Al$_{3}$P$_{2}$As (space group Imm2) by DFT-LDA (remark: without LO-TO splitting) -> highest optical phonon frequency at Γ 437 cm^-1
zinc-blende AlP by PET-OMat-S (machine-learned potential) (remark: without LO-TO splitting) -> highest optical phonon frequency at Γ 428 cm^-1 [experimental value: zone-centre TO phonon = 54.6 meV (300 K)]
PtTaMn$_{6}$N$_{2}$ (space group P4/mmm) by PET-OMat-S (machine-learned potential) (remark: without LO-TO splitting) -> highest optical phonon frequency at Γ 602 cm^-1
Ge$_{2}$SnTiO$_{6}$ (space group Pmm2) by DFT (PBE) (remark: without LO-TO splitting) -> highest optical phonon frequency at Γ 846 cm^-1
InHf$_{3}$N$_{4}$ (space group Pm-3m) by MACE-MPA-0 (machine-learned potential) (remark: without LO-TO splitting) -> highest optical phonon frequency at Γ 390 cm^-1
Al$_{2}$Ca (space group I4/mmm), lattice parameters set to CaCd$_{2}$ values by AM05 (remark: without LO-TO splitting) -> highest optical phonon frequency at Γ 220 cm^-1
TiO$_{2}$ (space group P6$_{2}$22) by r2SCAN meta-GGA (remark: without LO-TO splitting) -> highest optical phonon frequency at Γ 990 cm^-1 [experimental value: TiO2 (rutile, P42/mnm): highest zone-centre phonon = 826 cm⁻¹ (Raman-active B2g mode)]
WGeC2 (space group P3m1) by PET-OMat-S (machine-learned potential) (remark: without LO-TO splitting) -> highest optical phonon frequency at Γ 635 cm^-1